{"formula": "monoclinic Rb3Ca2NpS6", "sg": "C2/m", "xc": "r2SCAN+rVV10", "size of the spin moment per neptunium atom with spin-orbit interaction included [μB]": 2.19, "total spin mag. moment incl. SO coupling [μB per formula unit]": 1.89}